Simulation summary

formula, space group, theory, transverse acoustic velocity vT in polycrystalline form [km s⁻¹], Debye temperature (elastic) [K]
InGaAl2O6, R3, PBEsol, 4.363, 678.0
K4HgAsP, R3m, PET-MAD-S 1.6 (machine-learned potential), 1.565, 156.8
Ti3AlO6, R3, MACE-MPA-0 (machine-learned potential), 3.674, 569.4
MgZnAl4O8, F-43m, r2SCAN+D3(BJ)-ATM, 5.144, 809.2
SnGeSi4O12, C2, MACE-MPA-0+D3(BJ) (machine-learned potential), 3.141, 431.9
Sc2AlGaO6, R3, MACE-MPA-0 (machine-learned potential), 4.423, 670.4
MnFe3, Pm-3m, MEAM (force field), 2.445, 359.4
MgZnGe2O6, C2/c, MACE-MPA-0 (machine-learned potential), 2.967, 427.6
FeCo7, P-6m2, MEAM (force field), 2.992, 446.8
MoRu2IrO8, Pm, MACE-MPA-0 (machine-learned potential), 3.086, 460.8
NaSbO2, C2/c, PBEsol, 2.193, 293.5
HfZrGa, Ima2, PET-OMAD-S (machine-learned potential), 2.349, 290.0